Crystal, Space group, Case, Functional, Remark, Result
CoRuSi, "P-62m, no. 189", "substitutional Sb on the Si site (Sb_Si) (next to 3 Co, 6 Ru and 2 Si), 1-in-9 replacement", GGA-PBEsol, -, density of states within about 0.4 eV of the Fermi energy 1.105 states/eV per atom; spin polarization around the Fermi energy -42.88 %; net spin magnetisation per cell 14.45 μB; highest spin magnetic moment among all atomic sites 1.303 μB
Al4CuNi3, "P4/mmm, no. 123", -, r²SCAN, -, density of states within about 0.4 eV of the Fermi energy 0.313 states/eV per atom
NbSiC2, "P63mc, no. 186", "neutral missing Nb atom (v_Nb), periodic cell with 32 atoms", optB88-vdW, -, density of states within about 0.4 eV of the Fermi energy 0.322 states/eV per atom
InZr3CN3, "P4/mmm, no. 123", -, GGA-PBEsol, doubtful, density of states within about 0.4 eV of the Fermi energy 0.218 states/eV per atom
TiWO4, "Imm2, no. 44", "substitutional Al on the Ti site (Al_Ti), 1-in-4 replacement", r2SCAN+SOC, -, density of states within about 0.4 eV of the Fermi energy 0.522 states/eV per atom
FeCo4Ni3, P3m1, -, GGA-PBEsol, -, density of states within about 0.4 eV of the Fermi energy 1.204 states/eV per atom; spin polarization around the Fermi energy -51.36 %; highest spin magnetic moment among all atomic sites 2.136 μB
molybdenum mononitride (MoN), "P63/mmc, no. 194", "neutral missing Mo atom (v_Mo) (site 1 of 2), periodic cell with 32 atoms", LDA, -, density of states within about 0.4 eV of the Fermi energy 0.377 states/eV per atom
MoWGeSi3, "Cm, no. 8", "substitutional Ga on the Ge site (Ga_Ge), 25% Ga substitution", revTPSS, -, density of states within about 0.4 eV of the Fermi energy 0.220 states/eV per atom
Al12MoWTi2, "I4/mmm, no. 139", "neutral missing Ti atom (v_Ti), periodic cell with 32 atoms", GGA-PBE, -, density of states within about 0.4 eV of the Fermi energy 0.393 states/eV per atom
MoZrS4, "P-6m2, no. 187", "substitutional As on the S site (As_S) (next to 3 Zr), 1-in-16 replacement", r2SCAN+rVV10, -, density of states within about 0.4 eV of the Fermi energy 0.224 states/eV per atom
Heusler MnCo2Si, Fm-3m, "Fe substituting for Co, 6.25% Fe", LDA, -, density of states within about 0.4 eV of the Fermi energy 0.545 states/eV per atom; spin polarization around the Fermi energy 29.97 %; net spin magnetisation per cell 38.94 μB; highest spin magnetic moment among all atomic sites 2.824 μB
InAuTe2, "R3m, no. 160", "substitutional Sb on the Te site (Sb_Te) (next to 3 Au and 1 In), 1-in-14 replacement", GGA-PBEsol, doubtful, density of states within about 0.4 eV of the Fermi energy 0.208 states/eV per atom
MoTaSe4, "P-6m2, no. 187", -, rev-vdW-DF2, -, density of states within about 0.4 eV of the Fermi energy 0.369 states/eV per atom
C49-titanium disilicide, -, "neutral missing Ti atom (v_Ti), periodic cell with 30 atoms", GGA-PBEsol, -, density of states within about 0.4 eV of the Fermi energy 0.283 states/eV per atom
CdGeN2, R3m, "In substituting for Cd, 1 in 7", GGA-PBE, -, density of states within about 0.4 eV of the Fermi energy 0.079 states/eV per atom
Ni3Pt, "Cmmm, no. 65", -, AM05, -, density of states within about 0.4 eV of the Fermi energy 1.518 states/eV per atom; spin polarization around the Fermi energy -54.83 %; highest spin magnetic moment among all atomic sites 0.760 μB